{"formula": "near-interfacial V_O defect containing 2 added H atoms, a-SiO₂ on a-InGaZnO₄", "case": "within non-crystalline InGaZnO₄, 0.7 Å from interface no. 2", "xc": "r²SCAN", "remark": "one site in one model; a lower structure may be missing; the passivant doesn't stay bonded at the defect; includes a wider rearrangement of the stack; an unsure charge correction; its depth differs with its charge; not checked against measurements", "binding energy, positive = bound, referenced to 2 separate H interstitial atoms 4.1 Å into the amorphous SiO₂, at E_F = E_V(a-InGaZnO₄) [eV]": 1.60, "H binding energy, positive when bound, referenced to 2 separate H_i 4.1 Å into a-SiO₂, E_F at the CBM of a-InGaZnO₄ [eV]": 1.60}
{"formula": "O vacancy with added 2 H near the interface of SiO2 on the polar faces of 4H-SiC", "case": "d = 0.9 Å into a-SiO₂ from interface 1, 4H-SiC(0001) Si face / a-SiO₂", "xc": "r²SCAN", "remark": "one site in one model; the passivant doesn't stay bonded at the defect; not checked against measurements", "binding energy (positive if bound) relative to 2 separate atoms of interstitial H 4.1 Å into the amorphous SiO2 (Fermi level at the VBM of 4H-SiC) [eV]": 1.33}